Simulation summary

According to HSE06 ΔSCF on r²SCAN geometries, a Zn atom (neighbours O at 1.92, 1.93 and 1.95 Å; H at 1.71 Å; nearest metal Ga at 3.12 Å; 1.71 Å from the defect) at an O vacancy holding one H (charge +1; as H on metal; the missing O was bonded to 2 In, 1 Ga and 1 Zn; nearest metals Zn at 2.0 Å, In at 2.2 Å, In at 2.3 Å, Ga at 2.5 Å and In at 3.3 Å) in amorphous In-Ga-Zn oxide (In:Ga:Zn = 1:2:1) (remark: not checked against measurements; a learned potential made the glass; without the cell's charged background, about 0.2 eV higher per unit of positive charge) has a core-level Zn 2p binding-energy shift (relative to its element's mean in the defect-free film) of 0.08 eV. According to r2SCAN meta-GGA, an In atom (bonded to 6 O; 3.61 Å from the defect) at an O vacancy holding one H (charge +1; as H on metal; the missing O was bonded to 2 In and 2 Zn; nearest metals Zn at 1.9 Å, In at 2.1 Å, Zn at 2.6 Å, In at 3.0 Å and In at 3.6 Å) in indium zinc oxide (amorphous, 1 In per 1 Zn) (remark: such values missed their lab check, which had only other elements; a learned potential made the glass) has a quadrupole coupling C_Q of ¹¹⁵In of 137 MHz and a field-gradient asymmetry η of 0.72. According to r²SCAN+rVV10//rev-vdW-DF2, Si2Cl6 adsorbed on Si-terminated CoSi2(111) precovered with 2.7 Me-amd per nm² (1.49 nm² cell, Me-amd: N,N'-dimethylacetamidinate) (remark: the same calculation in rev-vdW-DF2 missed its lab check on clean surfaces; the layer has a lower arrangement that the search missed) has an adsorption energy (negative if bound) of -0.62 eV. At the RPBE//r²SCAN+rVV10 level, the reaction Ta-O-H* + InMe3 → Ta-O-InMe2* + CH4 (next cycle's ligand exchange; following O-H* + TaCl5 → O-TaCl4* + HCl and then O-TaCl4* + H2O → O-TaCl3(OH)* + HCl and then O-TaCl3(OH)* + H2O → O-TaCl2(OH)2* + HCl and then O-TaCl2(OH)2* + H2O → O-TaCl(OH)3* + HCl and then O-TaCl(OH)3* + H2O → O-Ta(OH)4* + HCl; the grafted Ta is bonded to one O and one OH of the surface) on α-cristobalite SiO2(101) slab with 4.9 single Si–OH groups per square nanometer of surface (1.63 nm² supercell) (remark: not checked against measurements) shows an adsorption energy before reaction (negative if bound) of 0.00 eV, a reaction energy (from the separated reactants to the separated products) of -1.39 eV, a reaction energy (from the separated reactants to the adsorbed products, before desorption) of -1.32 eV and a desorption energy of the gaseous product of -0.07 eV.